A neutral iridium vacancy defect (next to 12 Ir) in Ru-Ir compound RuIr7 (Fm-3m, cubic) (32-atom supercell, Ir-rich conditions) was studied in optB86b-vdW (remark: doubtful: it includes the strain energy of another functional's geometry), where its ΔEf equals 1.9 eV.

Within GGA-PBEsol, the (010) surface of Ag2Cu2TeO6 (C2/m) (8.8 Å film) (remark: not the ground state) is found to have a density of states within about 0.2 eV of the Fermi energy of 0.391 states/eV per atom, a spin polarization near the Fermi level of -45.16 % and a maximum site-projected spin moment of 0.588 μB.

Arsenic substituting for sulfur (next to 2 Ca and 4 Sn) in CaSn3S4 (calcium tin sulfide) (Cmmm, orthorhombic) (1 of 16 replaced) was studied in DFT-LDA, where its substitutional energy equals 1.5 eV.

Neutral sulfur on the tellurium site (site 4 of 4) in a sheet of Ga6Te4SeS (60-atom cell, chemical potentials of the pure elements) was studied in r²SCAN, where its ΔEf equals -0.6 eV.

Within PBEsol+D3(BJ), Mg2ZnO3 (C2/c) (remark: doubtful: it includes the strain energy of another functional's geometry) is found to have a formation enthalpy of -2.4 eV/atom.

Within HSE, BaAg4As2 (barium silver arsenide) (P42/mnm, tetragonal) is found to have a density of states within about 0.4 eV of the Fermi energy of 0.147 states/eV per atom.

Pt6Pd2Cu (P-6m2) was studied in HSE, where its formation enthalpy equals 0.0 eV/atom.

MgPb3S4 (magnesium lead sulfide) (R-3m, rhombohedral) was studied in DFT-LDA (remark: doubtful: it includes the strain energy of another functional's geometry), where its formation enthalpy equals -0.8 eV/atom.

Within HSE, Br substituting for F (3-fold site) in BaZrF6 (Cmme) (1 in 24) is found to have a theoretical largest Eg near the Fermi energy of 6.236 eV and a theoretical gap between the highest occupied and lowest unoccupied levels of 6.236 eV.

Within r²SCAN+rVV10, a neutral interstitial lithium atom in NiTeO4 (Imma, orthorhombic) (periodic cell with 24 atoms) (remark: not the ground state; doubtful: the moment doesn't fit the electron count, so bands are partly filled on this k-mesh) is found to have a cell spin magnetic moment of 8.529 μB and a maximum site-projected spin moment of 1.669 μB.

Within optB88-vdW, neutral iridium on the aluminum site (11-fold site) in Hf-Ir-Al compound HfIrAl5 (P4/mmm, tetragonal) (56-atom cell, chemical potentials of the pure elements) (remark: doubtful: it includes the strain energy of another functional's geometry) is found to have a ΔEf of -0.3 eV.

A (001) slab of BaCuAs (barium copper arsenide) (P213, cubic) (slab thickness = 13.2 Å) was studied in r²SCAN, where its electron affinity equals 1.9 eV.

Within mBEEF, MoVSn2S8 (molybdenum vanadium tin sulfide) (P3m1, trigonal) (remark: doubtful: the average over energy may be far from the value at the Fermi level itself, and can even change the other way) is found to have a spin polarization near the Fermi level of 38.60 %.

Within revTPSS, a neutral indium vacancy defect (site 3 of 4) in In2AlN3 (indium aluminum nitride) (P3m1, trigonal) (periodic cell with 36 atoms) (remark: doubtful: the moment doesn't fit the electron count, so bands are partly filled on this k-mesh) is found to have a cell spin magnetic moment of 1.122 μB and a maximum site-projected spin moment of 0.508 μB.

Platinum substituting for iridium (site 2 of 3) in Ru-Ir compound Ru3Ir (P3m1, trigonal) (16.7% Pt-doped) was studied in r²SCAN, where its lattice parameter a equals 2.716 Å, its c lattice constant equals 25.88 Å, its mean dopant–neighbour distance over the 12 closest atoms equals 2.741 Å and its relative change in mean atomic volume equals 0.364 %.

Within HSE, a (10-10) slab of Ba2TiMnSe6 (barium titanium manganese selenide) (P-3m1, trigonal) (slab thickness = 18.0 Å) (remark: not the ground state) is found to have a theoretical Eg of 0.0 eV.

Within r²SCAN+D3(BJ), bismuth substituting for magnesium in MgLaNO (Pca21, orthorhombic) (1 of 8 replaced) is found to have a substitutional energy of 5.6 eV.

Mn2SeSO8 (Amm2, orthorhombic) was studied in r²SCAN, where its me* equals 0.54 mₑ.

A (010) film of CrPt5 (about 12 Å thick) was studied in GGA-PBEsol, where its theoretical Eg equals 0.0 eV.

the Sr-Ag-Zn-Al compound Sr2Ag4ZnAl3 (P-4m2, tetragonal) was studied in r²SCAN+D3(BJ)-ATM+SOC, where its density of states within about 0.4 eV of the Fermi energy equals 0.505 states/eV per atom.

A neutral cadmium self-interstitial in MgCd2HgTe4 (magnesium cadmium mercury telluride) (I-42m, tetragonal) (40-atom cell, chemical potentials of the pure elements) was studied in r²SCAN+D3(BJ), where its ΔEf equals 2.0 eV.

An isolated sheet of MgSnGe2O6 (R3, rhombohedral) (2L) was studied in HSE, where its theoretical Eg equals 4.3 eV.

A neutral zinc vacancy defect (5-fold site) in Ca2Zn3Ga4Si (calcium zinc gallium silicide) (P-4m2, tetragonal) (periodic cell with 30 atoms) was studied in r²SCAN, where its density of states within about 0.4 eV of the Fermi energy equals 0.274 states/eV per atom.

A neutral interstitial copper atom in MnIn2SnO6 (manganese indium tin oxide) (R-3, rhombohedral) (30-atom cell, chemical potentials of the pure elements) was studied in HSE (remark: not the ground state; doubtful: it includes the strain energy of another functional's geometry), where its ΔEf equals 2.6 eV.